[PBEsol] tetragonal ScCu2Si2 (I4/mmm, #139): formation energy = -0.56 eV/atom
[LDA] orthorhombic HfTi2GeO8 (Imm2, #44) (remark: doubtful: it includes the strain energy of another functional's geometry): formation energy = -3.18 eV/atom
[LDA] orthorhombic tantalum monohydride (Cccm, #66): formation energy = -0.37 eV/atom
[optB88-vdW] BaPbSnO4 (Cmcm) (remark: doubtful: it includes the strain energy of another functional's geometry): formation energy = -2.08 eV/atom
[r2SCAN+D4] rhombohedral CsSbTe2 (R3m, #160): formation energy = -0.60 eV/atom
[SCAN] monoclinic Ga2Al2PSb2As (C2, #5) (remark: doubtful: it includes the strain energy of another functional's geometry): formation energy = -0.34 eV/atom
[HSE06] tetragonal Ti8Mo2NiPt (I4/mmm, #139): formation energy = -0.23 eV/atom
[WC] tetragonal Y3IrZn2 (P4/mmm, #123): formation energy = -0.53 eV/atom
[HSE06] monoclinic Cu2CdSiSe2Te2 (C2, #5): formation energy = -0.41 eV/atom
[PBEsol] trigonal TaNb2VC4 (P3m1, #156): formation energy = -0.13 eV/atom
[rVV10] tetragonal H4NI (P4/nmm, #129): formation energy = -0.53 eV/atom; vs expt.: H4NI (Fm-3m): formation enthalpy -201 kJ/mol (298 K)
[SevenNet-0 (machine-learned potential)] tetragonal ScRhNi2 (P4/mmm, #123): formation energy = -0.52 eV/atom
[MS1] tetragonal InAl4N3As2 (I-4m2, #119): formation energy = -0.66 eV/atom
[rev-vdW-DF2] tetragonal BaAg3In (I4mm, #107): formation energy = -0.23 eV/atom
[vdW-DF2] trigonal ZrRuBr6 (P31m, #157): formation energy = -1.47 eV/atom
[PET-OMat-S (machine-learned potential)] cubic Ti3InN (Pm-3m, #221): formation energy = -0.89 eV/atom
[r2SCAN] cubic ScCdPd4 (F-43m, #216): formation energy = -0.56 eV/atom
[PBEsol] monoclinic TiWGe2Si2 (C2, #5): formation energy = -0.36 eV/atom
[PBEsol] RbTlBa2Br6 (R3): formation energy = -1.94 eV/atom
[RPA@r2SCAN] tetragonal SrSe2 (I4/mmm, #139) (remark: doubtful: it includes the strain energy of another functional's geometry): formation energy = -1.39 eV/atom
[r2SCAN] trigonal Sc2GaN3 (P3m1, #156): formation energy = -1.39 eV/atom
[r2SCAN] ZrSc2Fe3Pt6 (C2/m): formation energy = -0.83 eV/atom
[PBEsol] Ti2CoN (Cmcm): formation energy = -1.09 eV/atom
[r2SCAN+SOC] tetragonal Ag4CuSi (P4/mmm, #123): formation energy = 0.31 eV/atom
[r2SCAN] W2MoSi (P42/mmc): formation energy = -0.15 eV/atom
[HSE06] monoclinic Lu6In3PN2 (C2/m, #12): formation energy = -1.09 eV/atom
[r2SCAN+rVV10] monoclinic Sn2Pb2STe2Se (Pm, #6): formation energy = -0.45 eV/atom
[mBEEF] CuSn2 (Fm-3m): formation energy = -0.01 eV/atom
[r2SCAN] Lu2C3N6 (R32): formation energy = -0.90 eV/atom
[PET-OMAD-S (machine-learned potential)] L12 Cu3Al: formation energy = -0.19 eV/atom; vs expt.: Cu3Al (phase not stated): formation enthalpy -16.8 kcal/mol, or -0.182 eV/atom (298 K)
[MACE-MPA-0 (machine-learned potential)] trigonal La4Lu2O9 (P-3m1, #164): formation energy = -3.61 eV/atom
[PBEsol] rhombohedral NaSbTe2 (R-3m, #166): formation energy = -0.43 eV/atom